Simulation summary

[DFT-PBEsol] V₄AuSnC₂ (P6̄m2, no. 187): density of states within about 0.2 eV of the Fermi level = 0.634 states/eV per atom, shear modulus (Hill average) = 91.00 GPa, Young's modulus (Hill average) = 235.6 GPa, elastic constant C11 = 311.4 GPa, elastic constant C12 = 126.4 GPa, elastic constant C13 = 131.5 GPa
[DFT (r2SCAN)] CaMgYWO6 (Cm): formation energy = -2.9 eV/atom
[DFT-PBEsol] MgPb₃S₂Se₂ (R3̄m, no. 166) (remark: doubtful: the gap is so narrow that the bands may be inverted): hole mass (harmonic mean over directions) = 0.194 m_e
[DFT (r2SCAN)] RbAgZrF₆ (P312, no. 149) (remark: without LO-TO splitting): highest zone-center phonon frequency = 565 cm-1
[BEEF-vdW] Ba₃In₂O₆ (I4/mmm, no. 139): theoretical smallest direct gap = 1.378 eV
[DFT-PBEsol] Ba₂SrMg₂Sb₄ (C2/m, no. 12), on the lattice of Ba2SrMg2As4 (remark: without LO-TO splitting): highest zone-center phonon frequency = 300 cm-1
[DFT (r2SCAN)] Ca₆ZrO₈ (Fm3̄m, no. 225): volume = 14 Å³/atom
[HSE06+BSE] Ca₂BiNbO₆ (R3̄, no. 148): refractive index at 589 nm with excitons = 2.588
[DFT (r2SCAN)] SrZn₂F₆ (P3̄1m, no. 162), +2% uniaxial strain along [1-100], other dimensions held: energy relative to the unstrained cell = 2.026 meV/atom, uniaxial stress, positive in tension = 2.273 GPa
[r2SCAN-L] ZrAgAl (P6̄m2, no. 187): volume = 19 Å³/atom
[TM] ZrTaWMo (Pm, no. 6): density of states within about 0.2 eV of the Fermi level = 1.020 states/eV per atom, mean Fermi velocity = 4.212 10⁵ m/s
[Stillinger-Weber (force field)] Zn₅S₂SeTe₂ (Cm, no. 8), +2% biaxial strain in the (001) plane: energy relative to the unstrained cell = 7.675 meV/atom, mean in-plane stress, positive in tension = 2.513 GPa
[PET-MAD-S 1.6 (machine-learned potential)] C₂NbMo₃ (P3̄m1, no. 164): elastic constant C44 = 81.16 GPa, highest zone-centre vibration of the computed cell = 665.2 cm⁻¹, energy of mixing from CMo2 and CNb2 in the P-3m1 structure = -16.71 meV/atom, Poisson's ratio (Hill average) = 0.317, longitudinal speed of sound in a polycrystal = 6.658 km/s, transverse speed of sound in a polycrystal = 3.444 km/s
[DFT-PBEsol] Sc₅Nb₂O₁₂ (C2/m, no. 12): formation energy = -3.2 eV/atom
[DFT (r2SCAN)] Pb2MgSn3Se6 (C2/m) (remark: doubtful): mean electron effective mass = 0.17 m_e
[DFT-PBEsol] Al₄N₂PSb (Pm, no. 6), +0.5% uniaxial strain along [001] (remark: doubtful): phonon-limited resistivity at 300 K = 113 μΩ cm
[r2SCANh] Cu₂GaAlOSe₃ (P1, no. 1): theoretical band gap = 1.2 eV
[DFT-PBEsol] BaSr2BPO3 (P63mc) (remark: doubtful): hole mass (harmonic mean over directions) = 1.007 m_e
[r2SCAN+rVV10] CoC₂N₂S₂ (C2/m, no. 12) (remark: without LO-TO splitting): highest zone-center phonon frequency = 2172 cm-1
[DFT-PBEsol] FrAgF5 (C2/m) (remark: without LO-TO splitting): highest zone-center phonon frequency = 595 cm-1
[DFT-PBEsol] Mg₂La₂Cu₂Si₃Ge (C2, no. 5), on the lattice of Mg2La2Ag2Si3Ge: lowest optical phonon at the zone centre (negative if imaginary) = 73.08 cm⁻¹
[rev-vdW-DF2] rosiaite-type calcium metaantimonate: hole mass (harmonic mean over directions) = 3.206 m_e
[HSE06+D3] NaH₂N (P4̄2₁m, no. 113), -1.5% biaxial strain in the (001) plane: lattice constant a = 4.245 Å, density = 1.716 g/cm³, mean distance to the nearest neighbour = 1.373 Å, shortest distance from N to its first shell of neighbours = 1.024 Å, longest distance from N to its first shell of neighbours = 1.024 Å, strain normal to the (001) plane = 1.808 %; vs lab value: unstrained NaH2N (orthorhombic, Fddd): density 1.39 g/cm³
[SevenNet-0 (machine-learned potential)] CsCdBi (P4/nmm, no. 129), +1.8% shear strain between [100] and [001] (remark: doubtful: it relaxed to a cell whose proportions differ from the given one's by over 8%): lowest optical phonon at the zone centre (negative if imaginary) = 20.40 cm⁻¹
[GAM] LiAlS₂ (lithium aluminum disulfide) (P4̄m2, no. 115): lowest optical phonon at the zone centre (negative if imaginary) = 150.4 cm⁻¹, mean electronic relative permittivity = 3.961, long-wavelength refractive index (mean over directions) = 1.990, birefringence (extraordinary less ordinary index) = -0.093
[DFT-PBEsol] CaTlSbCl₆ (P312, no. 149): elastic constant C33 = 14.17 GPa, elastic constant C44 = 7.24 GPa, Poisson's ratio (Hill average) = 0.345, longitudinal speed of sound in a polycrystal = 2.635 km/s, transverse speed of sound in a polycrystal = 1.280 km/s, elastic Debye temperature = 135.3 K
[hybrid DFT (HSE06)] Mo3Nb (Cmcm): density of states within about 0.2 eV of the Fermi level = 0.470 states/eV per atom
[WC] PbNb₂O₆ (lead metaniobate) (C2/m, no. 12), -3% biaxial strain in the (001) plane: theoretical smallest direct gap = 3.062 eV
[DFT-PBEsol] BaIrSiO₆ (P312, no. 149) (remark: doubtful): elastic constant C44 = 34.85 GPa, Poisson's ratio (Hill average) = 0.342, longitudinal speed of sound in a polycrystal = 5.184 km/s, transverse speed of sound in a polycrystal = 2.538 km/s, elastic Debye temperature = 354.7 K
[DFT (r2SCAN)] Mo₆B₃C (Amm2, no. 38), -1.5% biaxial strain in the (001) plane: lattice constant a = 3.085 Å, lattice constant b = 8.302 Å, lattice constant c = 8.699 Å, density = 9.243 g/cm³, mean distance to the nearest neighbour = 2.234 Å, shortest distance from C to its first shell of neighbours = 2.246 Å
[DFT (r2SCAN)] HfZr₃P₄ (Pm3̄m, no. 221): lattice constant a = 5.275 Å, density = 6.519 g/cm³, mean distance to the nearest neighbour = 2.637 Å
[DFT-PBEsol] SnPb3STeSe2 (Pmm2) (remark: doubtful: the gap is so narrow that the bands may be crossed or inverted): theoretical band gap = 0.1 eV